Q: What does HISS give for the (11$\bar{2}$0) surface of trigonal MgZn$_{3}$Se$_{3}$Te in P3m1, #156 (8.2 Å film) (remark: doubtful: it includes the strain energy of another functional's geometry)?
A: The surface energy is 0.3 J/m².